Relaxed structures from a DFT study of Mo substituting for Ru at the coincidence interface of RuAl(110) with Si-terminated 3C-SiC(111)

They can include metastable forms and reference structures, such as a clean host or a free molecule. Learned potentials proposed many of the starting structures, and made any amorphous part.

A periodic cell (Al78C80MoRu77Si80), relaxed in r2SCAN with the first 66 atoms held:
316
Lattice="-8.9482 8.4365 0 -5.9655 -12.6547 0 -0.5415 -0.1772 22.9711" pbc="T T T"
Si -8.289 -10.577 20.204
Si -5.266 -9.76 20.234
Si -10.53 -8.459 20.198
Si -4.512 -6.818 20.2
Si -12.781 -6.377 20.186
Si -9.772 -5.571 20.23
Si -6.78 -4.674 20.187
Si -14.988 -4.277 20.176
Si -3.815 -3.89 20.176
Si -11.979 -3.455 20.225
Si -9.026 -2.583 20.207
Si -6.049 -1.75 20.206
Si -3.044 -0.958 20.249
Si -11.249 -0.465 20.199
Si -8.294 0.38 20.213
Si -5.274 1.254 20.211
Si -10.504 2.497 20.154
Si -7.533 3.328 20.23
Si -9.776 5.386 20.202
Si -7.515 -7.658 20.253
C -7.003 -9.369 20.807
C -9.242 -7.257 20.842
C -3.278 -5.556 20.793
C -11.516 -5.171 20.834
C -8.513 -4.281 20.769
C -5.529 -3.414 20.829
C -2.553 -2.675 20.818
C -10.742 -2.168 20.755
C -12.961 -0.067 20.777
C -10.011 0.809 20.804
C -7.011 1.589 20.839
C -9.258 3.713 20.79
C -6.299 4.602 20.774
C -8.579 6.693 20.828
C -6.235 -6.356 20.936
C -13.73 -3.068 20.883
C -7.768 -1.312 20.882
C -4.812 -0.457 20.858
C -1.851 0.372 20.894
C -4.04 2.533 20.858
Ru -6.372 -0.106 22.499
Ru -6.388 -4.475 22.636
Ru -15.377 -4.432 22.608
Ru -3.488 -0.151 22.619
Ru -9.481 -8.559 22.699
Ru -6.478 -8.618 22.744
Ru -3.326 -4.41 22.695
Ru -9.369 -4.341 22.678
Ru -9.439 -0.077 22.74
Al -11.008 1.851 22.734
Al -10.937 -6.439 22.801
Ru -12.351 -4.352 22.76
Al -4.968 -2.362 22.795
Al -2.024 -2.256 22.817
Al -10.909 -2.214 22.808
Al -7.884 -2.237 22.832
Al -7.847 1.945 22.787
Ru -6.439 4.141 22.818
Al -7.944 6.161 22.79
Al -7.885 -10.7 22.891
Al -7.975 -6.51 22.857
Al -4.991 -6.472 22.894
Al -13.923 -2.303 22.874
Ru -12.575 -0.149 22.872
Al -4.851 2.02 22.853
Ru -9.382 3.953 22.886
Al -7.374 -4.202 1.832
Al -4.397 -4.222 1.837
Ru -5.884 -2.106 1.839
Ru -8.903 2.156 1.824
Ru -8.889 6.301 1.834
Ru -5.911 -10.567 1.91
Al -10.325 -8.433 1.907
Al -7.417 -8.428 1.864
Ru -11.862 -6.326 1.895
Ru -8.902 -6.292 1.892
Ru -5.923 -6.322 1.931
Al -13.364 -4.22 1.898
Al -10.405 -4.189 1.911
Ru -11.875 -2.077 1.888
Ru -8.872 -2.107 1.859
Ru -2.939 -2.084 1.863
Al -10.332 0 1.906
Al -7.38 0.009 1.863
Al -4.425 0.001 1.852
Al -1.404 -0.017 1.89
Ru -11.875 2.082 1.901
Ru -5.88 2.105 1.856
Ru -2.898 2.078 1.907
Al -10.46 4.231 1.949
Al -4.488 -8.442 1.987
Al -7.354 4.223 1.988
Al -7.386 -10.584 4.046
Ru -8.87 -8.464 3.991
Ru -5.939 -8.463 4.03
Al -4.425 -6.353 4.043
Al -10.375 -6.346 4.013
Al -7.407 -6.339 4.015
Ru -14.856 -4.249 3.995
Ru -11.884 -4.24 3.994
Ru -8.882 -4.225 3.974
Ru -5.9 -4.227 3.967
Ru -2.96 -4.237 4.001
Al -13.372 -2.126 4.024
Al -10.386 -2.119 3.998
Al -7.394 -2.119 3.989
Al -4.409 -2.119 4.005
Al -1.444 -2.13 3.995
Ru -11.874 -0.011 4.011
Ru -8.886 -0.007 3.979
Ru -5.906 -0.02 3.963
Ru -2.924 -0.025 3.992
Al -10.388 2.095 4.001
Al -7.42 2.095 3.975
Al -4.409 2.083 4.011
Ru -8.915 4.2 3.991
Ru -5.886 4.192 3.999
Al -7.413 6.299 3.989
Al -10.361 -8.484 6.083
Al -7.412 -8.499 6.131
Al -4.418 -8.465 6.109
Ru -11.893 -6.371 6.09
Ru -8.867 -6.369 6.118
Al -13.373 -4.258 6.1
Al -10.387 -4.261 6.057
Al -4.432 -4.263 6.119
Al -7.402 -4.248 6.069
Ru -5.902 -2.158 6.107
Ru -11.889 -2.141 6.131
Ru -8.908 -2.149 6.101
Al -10.399 -0.035 6.1
Al -7.41 -0.041 6.077
Al -4.417 -0.047 6.082
Al -1.44 -0.041 6.113
Ru -11.88 2.09 6.149
Ru -8.926 2.078 6.119
Ru -5.932 2.066 6.085
Ru -2.926 2.052 6.137
Al -10.404 4.184 6.103
Al -7.432 4.173 6.052
Ru -8.91 6.287 6.124
Ru -5.893 -10.585 6.167
Ru -5.933 -6.377 6.16
Ru -2.92 -2.153 6.155
Al -10.368 -6.424 8.142
Ru -5.967 4.171 8.122
Al -7.376 -10.628 8.248
Ru -8.898 -8.506 8.23
Ru -5.901 -8.459 8.243
Ru -14.853 -4.305 8.222
Ru -11.847 -4.305 8.177
Ru -8.926 -4.311 8.17
Ru -5.96 -4.332 8.217
Al -7.415 -2.185 8.156
Al -10.439 -2.142 8.197
Ru -5.907 -0.093 8.165
Ru -11.901 0.01 8.244
Ru -8.913 -0.045 8.19
Al -7.435 2.041 8.179
Al -4.482 2.014 8.151
Ru -8.902 4.19 8.209
Al -7.424 6.282 8.241
Al -7.452 -6.421 8.339
Al -4.43 -6.364 8.296
Ru -2.925 -4.256 8.262
Al -13.331 -2.165 8.289
Al -4.42 -2.204 8.252
Al -1.433 -2.163 8.331
Ru -2.949 -0.105 8.252
Al -10.384 2.073 8.302
Al -4.593 3.893 10.079
Al -7.325 -8.654 10.233
Al -7.55 -4.274 10.197
Al -4.493 -4.283 10.161
Al -13.227 -4.247 10.197
Al -10.357 -4.228 10.232
Ru -8.928 -2.166 10.248
Al -7.392 -0.141 10.198
Al -1.463 -0.052 10.24
Al -10.409 0.005 10.227
Al -10.287 4.15 10.215
Al -7.413 4.189 10.174
Al -4.44 -8.526 10.283
Ru -11.775 -6.447 10.318
Ru -5.977 -2.204 10.296
Al -4.474 -0.156 10.28
Ru -5.943 1.922 10.332
Ru -2.939 2.017 10.301
Ru -5.861 -10.691 10.411
Ru -11.806 -2.145 10.459
Ru -8.81 2.005 10.506
Ru -11.972 2.111 10.611
Ru -8.828 6.379 10.66
Mo -9.229 -6.756 10.785
Ru -6.107 -6.311 10.811
Ru -2.9 -2.318 10.834
Si -12.714 -6.315 12.539
Si -10.391 2.426 12.523
Si -8.299 -10.522 12.586
Si -5.356 -9.771 12.599
Si -10.545 -8.392 12.63
Si -4.485 -6.807 12.594
Si -14.99 -4.107 12.6
Si -3.844 -3.753 12.646
Si -9.022 -2.476 12.612
Si -6.054 -1.624 12.588
Si -5.34 1.359 12.603
Si -7.568 3.298 12.618
Si -9.783 5.461 12.638
Si -7.507 -7.585 12.659
Si -9.804 -5.34 12.707
Si -6.777 -4.6 12.673
Si -12.006 -3.256 12.65
Si -3.1 -0.752 12.683
Si -11.305 -0.541 12.653
Si -8.32 0.525 12.652
C -3.261 -5.482 13.127
C -8.516 6.779 13.141
C -9.271 -7.099 13.187
C -6.248 -6.32 13.214
C -2.566 -2.497 13.198
C -6.32 4.639 13.243
C -7.063 -9.269 13.298
C -11.542 -4.998 13.282
C -8.499 -4.164 13.317
C -5.544 -3.343 13.295
C -7.774 -1.202 13.27
C -4.821 -0.352 13.283
C -13.036 -0.054 13.273
C -1.815 0.45 13.287
C -10.063 0.773 13.318
C -4.059 2.582 13.293
C -9.292 3.785 13.278
C -13.737 -2.951 13.361
C -10.718 -2.132 13.41
C -7.045 1.694 13.383
Si -9.274 -7.153 15.146
Si -3.288 -5.517 15.101
Si -2.584 -2.526 15.149
Si -6.305 4.627 15.14
Si -8.532 6.739 15.118
Si -7.051 -9.279 15.175
Si -6.27 -6.345 15.154
Si -11.528 -5.045 15.168
Si -8.518 -4.2 15.192
Si -5.548 -3.367 15.172
Si -13.754 -2.96 15.207
Si -10.75 -2.124 15.237
Si -7.781 -1.242 15.167
Si -4.814 -0.389 15.169
Si -13.016 -0.038 15.162
Si -1.821 0.432 15.172
Si -10.032 0.803 15.183
Si -7.04 1.688 15.218
Si -4.06 2.549 15.176
Si -9.287 3.776 15.153
C -5.024 -5.082 15.738
C -11.029 4.206 15.74
C -6.547 -10.971 15.81
C -8.776 -8.841 15.795
C -5.792 -8.032 15.794
C -11.015 -6.754 15.755
C -8.009 -5.917 15.768
C -13.27 -4.667 15.792
C -10.256 -3.826 15.837
C -7.268 -2.946 15.805
C -4.3 -2.1 15.778
C -12.5 -1.711 15.828
C -1.322 -1.285 15.755
C -9.503 -0.862 15.835
C -6.531 -0.003 15.832
C -3.551 0.847 15.805
C -11.772 1.24 15.768
C -8.792 2.089 15.801
C -5.791 2.955 15.812
C -8.041 5.047 15.759
Si -6.545 -10.983 17.691
Si -8.776 -8.862 17.698
Si -5.785 -8.051 17.698
Si -11.018 -6.778 17.668
Si -8.019 -5.942 17.685
Si -5.035 -5.101 17.652
Si -13.261 -4.677 17.68
Si -10.262 -3.834 17.716
Si -7.277 -2.971 17.689
Si -4.302 -2.131 17.681
Si -12.497 -1.72 17.704
Si -1.325 -1.306 17.676
Si -9.511 -0.869 17.7
Si -6.535 -0.015 17.708
Si -3.555 0.827 17.696
Si -11.763 1.225 17.665
Si -8.777 2.074 17.682
Si -5.79 2.942 17.689
Si -11.025 4.184 17.653
Si -8.038 5.022 17.668
C -8.276 -10.571 18.317
C -5.282 -9.754 18.324
C -10.509 -8.456 18.299
C -7.506 -7.618 18.335
C -4.544 -6.784 18.301
C -12.766 -6.367 18.289
C -9.76 -5.536 18.319
C -6.764 -4.681 18.285
C -15.006 -4.252 18.297
C -3.807 -3.832 18.274
C -12.012 -3.429 18.319
C -8.999 -2.565 18.32
C -6.028 -1.714 18.322
C -3.058 -0.88 18.33
C -11.247 -0.456 18.295
C -8.268 0.387 18.324
C -5.279 1.25 18.324
C -10.518 2.489 18.269
C -7.526 3.327 18.308
C -9.773 5.436 18.285

A periodic cell (Al78C80MoRu77Si80), relaxed in r2SCAN with the first 66 atoms held:
316
Lattice="-8.9482 8.4365 0 -5.9655 -12.6547 0 -0.5415 -0.1772 22.9711" pbc="T T T"
Si -8.289 -10.577 20.204
Si -5.266 -9.76 20.234
Si -10.53 -8.459 20.198
Si -4.512 -6.818 20.2
Si -12.781 -6.377 20.186
Si -9.772 -5.571 20.23
Si -6.78 -4.674 20.187
Si -14.988 -4.277 20.176
Si -3.815 -3.89 20.176
Si -11.979 -3.455 20.225
Si -9.026 -2.583 20.207
Si -6.049 -1.75 20.206
Si -3.044 -0.958 20.249
Si -11.249 -0.465 20.199
Si -8.294 0.38 20.213
Si -5.274 1.254 20.211
Si -10.504 2.497 20.154
Si -7.533 3.328 20.23
Si -9.776 5.386 20.202
Si -7.515 -7.658 20.253
C -7.003 -9.369 20.807
C -9.242 -7.257 20.842
C -3.278 -5.556 20.793
C -11.516 -5.171 20.834
C -8.513 -4.281 20.769
C -5.529 -3.414 20.829
C -2.553 -2.675 20.818
C -10.742 -2.168 20.755
C -12.961 -0.067 20.777
C -10.011 0.809 20.804
C -7.011 1.589 20.839
C -9.258 3.713 20.79
C -6.299 4.602 20.774
C -8.579 6.693 20.828
C -6.235 -6.356 20.936
C -13.73 -3.068 20.883
C -7.768 -1.312 20.882
C -4.812 -0.457 20.858
C -1.851 0.372 20.894
C -4.04 2.533 20.858
Ru -6.372 -0.106 22.499
Ru -6.388 -4.475 22.636
Ru -15.377 -4.432 22.608
Ru -3.488 -0.151 22.619
Ru -9.481 -8.559 22.699
Ru -6.478 -8.618 22.744
Ru -3.326 -4.41 22.695
Ru -9.369 -4.341 22.678
Ru -9.439 -0.077 22.74
Al -11.008 1.851 22.734
Al -10.937 -6.439 22.801
Ru -12.351 -4.352 22.76
Al -4.968 -2.362 22.795
Al -2.024 -2.256 22.817
Al -10.909 -2.214 22.808
Al -7.884 -2.237 22.832
Al -7.847 1.945 22.787
Ru -6.439 4.141 22.818
Al -7.944 6.161 22.79
Al -7.885 -10.7 22.891
Al -7.975 -6.51 22.857
Al -4.991 -6.472 22.894
Al -13.923 -2.303 22.874
Ru -12.575 -0.149 22.872
Al -4.851 2.02 22.853
Ru -9.382 3.953 22.886
Al -7.369 -4.175 1.829
Al -4.389 -4.194 1.836
Ru -5.881 -2.075 1.833
Al -4.423 0.03 1.849
Ru -8.903 2.192 1.82
Ru -8.886 6.334 1.833
Ru -5.904 -10.535 1.909
Al -10.32 -8.4 1.903
Al -7.414 -8.4 1.863
Ru -11.861 -6.292 1.895
Ru -8.898 -6.259 1.887
Ru -5.916 -6.293 1.931
Al -13.361 -4.193 1.899
Al -10.407 -4.16 1.908
Ru -8.871 -2.075 1.856
Ru -2.934 -2.052 1.861
Ru -11.875 -2.049 1.888
Al -10.334 0.03 1.904
Al -7.377 0.038 1.858
Al -1.397 0.011 1.885
Ru -11.866 2.116 1.906
Ru -5.88 2.138 1.853
Ru -2.895 2.107 1.904
Al -4.477 -8.409 1.986
Al -10.455 4.267 1.954
Al -7.354 4.26 1.988
Al -7.368 -10.52 4.031
Ru -8.864 -8.405 3.987
Ru -5.924 -8.402 4.023
Al -10.374 -6.285 4.004
Al -7.402 -6.278 4.011
Al -4.406 -6.29 4.042
Ru -14.847 -4.191 3.994
Ru -11.884 -4.179 3.996
Ru -8.883 -4.164 3.96
Ru -5.889 -4.168 3.959
Ru -2.945 -4.174 4.006
Al -13.361 -2.063 4.036
Al -10.388 -2.056 3.985
Al -7.389 -2.058 3.975
Al -4.401 -2.06 3.996
Al -1.426 -2.074 3.996
Ru -5.901 0.041 3.956
Ru -2.909 0.033 3.982
Ru -11.865 0.054 4.021
Ru -8.881 0.059 3.974
Al -4.406 2.143 3.999
Al -10.375 2.157 4.021
Al -7.415 2.157 3.976
Ru -8.906 4.258 4.002
Ru -5.881 4.255 3.991
Al -7.41 6.356 3.991
Al -10.374 -4.166 6.049
Al -7.411 -4.158 6.032
Al -10.371 -8.393 6.067
Al -7.383 -8.397 6.11
Al -4.418 -8.376 6.124
Ru -11.889 -6.268 6.096
Ru -8.875 -6.279 6.098
Ru -5.91 -6.274 6.144
Al -13.381 -4.162 6.109
Al -4.399 -4.167 6.114
Ru -5.896 -2.068 6.085
Ru -2.9 -2.065 6.146
Ru -11.865 -2.04 6.149
Ru -8.917 -2.041 6.077
Al -4.403 0.038 6.061
Al -1.414 0.038 6.112
Al -10.381 0.074 6.109
Al -7.4 0.056 6.073
Ru -2.903 2.131 6.101
Ru -8.894 2.18 6.146
Ru -5.921 2.154 6.074
Al -10.399 4.269 6.129
Al -7.394 4.266 6.054
Ru -8.889 6.363 6.145
Ru -5.892 -10.498 6.166
Ru -11.867 2.178 6.165
Al -10.369 -6.276 8.139
Ru -8.901 -4.161 8.132
Al -7.441 -2.038 8.087
Ru -5.867 0.031 8.146
Al -4.434 2.153 8.09
Ru -5.925 4.291 8.149
Al -7.406 -10.518 8.238
Ru -8.887 -8.402 8.16
Ru -5.971 -4.193 8.152
Ru -11.844 -4.148 8.164
Al -4.403 -2.105 8.215
Ru -2.932 0.001 8.232
Ru -8.887 0.098 8.203
Al -7.356 2.164 8.239
Ru -8.843 4.302 8.213
Ru -5.911 -8.353 8.259
Al -7.432 -6.3 8.264
Al -4.452 -6.253 8.292
Ru -14.859 -4.196 8.254
Ru -2.921 -4.173 8.312
Al -1.424 -2.07 8.32
Al -13.324 -2.027 8.281
Al -10.383 -1.996 8.253
Ru -11.886 0.144 8.268
Al -10.348 2.204 8.329
Al -7.389 6.419 8.278
Al -10.404 -8.363 10.103
Al -7.462 -8.479 10.193
Al -7.523 -4.187 10.18
Al -13.244 -4.078 10.186
Al -4.68 -4.098 10.163
Al -10.313 -4.024 10.194
Ru -6.046 -2.04 10.221
Al -10.389 0.142 10.25
Al -7.288 0.128 10.18
Al -10.137 4.301 10.232
Al -7.317 4.299 10.207
Al -4.441 -8.385 10.288
Ru -11.815 -6.255 10.346
Ru -9.072 -6.243 10.348
Ru -8.802 -2.003 10.314
Al -4.434 -0.127 10.269
Al -1.501 0.056 10.26
Ru -5.684 2.125 10.329
Ru -3.012 2.118 10.34
Ru -5.886 -10.509 10.357
Ru -11.817 -2.007 10.462
Ru -8.732 2.133 10.534
Mo -3.04 -5.954 10.72
Ru -8.816 6.577 10.799
Ru -6.15 -6.296 10.861
Ru -2.907 -2.34 10.857
Si -8.295 -10.559 12.601
Si -5.356 -9.788 12.588
Si -4.526 -6.868 12.638
Si -12.729 -6.399 12.557
Si -9.754 -5.52 12.572
Si -15.007 -4.223 12.631
Si -3.849 -3.849 12.632
Si -11.997 -3.303 12.617
Si -9.044 -2.545 12.634
Si -6.067 -1.692 12.564
Si -11.313 -0.582 12.639
Si -5.344 1.308 12.624
Si -10.366 2.402 12.563
Si -7.599 3.232 12.614
Si -10.564 -8.528 12.667
Si -7.586 -7.605 12.662
Si -6.797 -4.652 12.686
Si -3.119 -0.813 12.7
Si -8.317 0.452 12.663
Si -9.802 5.417 12.677
C -6.29 -6.374 13.225
C -3.271 -5.561 13.152
C -11.51 -5.072 13.194
C -2.589 -2.564 13.207
C -6.34 4.559 13.25
C -8.518 6.699 13.182
C -7.067 -9.301 13.29
C -9.316 -7.226 13.277
C -8.529 -4.253 13.285
C -5.548 -3.405 13.28
C -13.754 -3.009 13.304
C -7.783 -1.274 13.279
C -4.839 -0.416 13.279
C -13.039 -0.104 13.294
C -1.824 0.395 13.284
C -10.056 0.728 13.317
C -9.295 3.752 13.315
C -10.733 -2.177 13.407
C -7.049 1.631 13.383
C -4.056 2.487 13.351
Si -3.294 -5.562 15.1
Si -11.517 -5.102 15.123
Si -8.536 6.692 15.138
Si -7.058 -9.314 15.175
Si -9.293 -7.222 15.175
Si -6.288 -6.384 15.166
Si -8.534 -4.258 15.17
Si -5.554 -3.414 15.161
Si -13.76 -3.001 15.176
Si -2.597 -2.57 15.157
Si -10.76 -2.166 15.234
Si -7.791 -1.295 15.172
Si -4.825 -0.436 15.171
Si -13.021 -0.076 15.172
Si -1.829 0.39 15.176
Si -10.035 0.762 15.184
Si -7.046 1.642 15.22
Si -4.058 2.492 15.212
Si -9.292 3.741 15.178
Si -6.314 4.579 15.15
C -5.031 -5.124 15.739
C -11.04 4.167 15.748
C -6.548 -11.011 15.798
C -8.776 -8.898 15.83
C -5.798 -8.068 15.8
C -11.033 -6.796 15.767
C -8.024 -5.962 15.778
C -13.263 -4.706 15.763
C -10.267 -3.871 15.819
C -7.279 -2.999 15.792
C -4.312 -2.143 15.78
C -12.511 -1.754 15.819
C -1.329 -1.324 15.758
C -9.512 -0.904 15.835
C -6.541 -0.048 15.833
C -3.556 0.791 15.822
C -11.774 1.201 15.772
C -8.796 2.05 15.805
C -5.798 2.91 15.821
C -8.045 5.007 15.778
Si -6.545 -11.007 17.686
Si -8.776 -8.893 17.712
Si -5.79 -8.073 17.702
Si -11.028 -6.799 17.672
Si -8.025 -5.965 17.688
Si -5.039 -5.125 17.652
Si -13.258 -4.698 17.667
Si -10.268 -3.862 17.706
Si -7.283 -3 17.681
Si -4.309 -2.157 17.682
Si -12.503 -1.746 17.699
Si -1.329 -1.33 17.679
Si -9.517 -0.894 17.7
Si -6.541 -0.041 17.71
Si -3.557 0.796 17.706
Si -11.765 1.202 17.667
Si -8.781 2.05 17.686
Si -5.794 2.917 17.695
Si -11.031 4.161 17.657
Si -8.04 4.999 17.679
C -8.275 -10.6 18.323
C -5.285 -9.775 18.323
C -10.514 -8.477 18.302
C -7.509 -7.638 18.342
C -4.546 -6.804 18.302
C -12.772 -6.384 18.293
C -9.766 -5.557 18.32
C -6.768 -4.703 18.287
C -15.004 -4.273 18.29
C -3.812 -3.854 18.276
C -12.014 -3.45 18.315
C -9.004 -2.59 18.315
C -6.035 -1.738 18.32
C -3.062 -0.906 18.335
C -11.252 -0.479 18.294
C -8.273 0.364 18.325
C -5.283 1.226 18.327
C -10.521 2.469 18.272
C -7.53 3.305 18.314
C -9.777 5.415 18.288
